{"formula": "BaZrN2", "sg": "P4/nmm", "xc": "r²SCAN", "net magnetization [μB per atom]": 0.0}
{"formula": "RbIrNbO6 (11-1)", "sg": "P2", "xc": "r²SCAN", "remark": "perhaps lowered by a distortion", "surface formation energy [J m⁻²]": 0.7}
{"formula": "LaCd2ZnP3", "sg": "P63/mmc", "xc": "r2SCAN+rVV10", "enthalpy of formation [eV per atom]": -0.7}
{"formula": "stibnite Sb2S3", "sg": "Pnma", "case": "carriers: electrons", "xc": "HSE06 with spin-orbit coupling where it matters, at 300 K", "electron density-of-states effective mass (HSE06) [m_0]": 1.29}
{"formula": "HfSi2", "sg": "Fddd", "xc": "r²SCAN", "K_0 [GPa]": 141}
{"formula": "KBaIn2Nb4O12", "sg": "R-3m", "xc": "r2SCAN, from the Fermi surface", "direction-averaged plasma frequency [eV]": 2.90}
{"formula": "Cu(BF4)F", "sg": "P4/n", "xc": "r2SCAN+U+rVV10, with HSE06's ε∞", "frequency of the highest optical mode at the Γ point (LO–TO splitting included) [cm^-1]": 1163, "total hyperbolic bandwidth [cm^-1]": 216}
{"formula": "AlTe", "sg": "P-3m1", "xc": "r2SCAN+rVV10", "enthalpy of formation [eV per atom]": -0.4}
{"formula": "Sr2EuMgSi2O8", "sg": "P21/c", "xc": "r²SCAN", "density [g/cm³]": 4.98, "energy relative to competing phases [meV/atom]": 0, "cohesion energy [eV per atom]": 6.06}
{"formula": "CuAuGaAlTe4", "sg": "I-4", "xc": "HSE06", "net magnetization [μB per atom]": 0.0}
{"formula": "SrSn3", "sg": "R-3m", "xc": "r²SCAN", "density [g/cm³]": 6.20, "energy relative to competing phases [meV/atom]": 63, "cohesion energy [eV per atom]": 3.28, "density of states at the Fermi energy [per eV per atom]": 0.41}
{"formula": "Ga5Sb4P", "sg": "I-4", "case": "temperature: 900, bands: hse06, carriers: holes, doping: 19", "xc": "perturbation theory (r2SCAN)", "ε_∞ (AMSET input)": 14.2}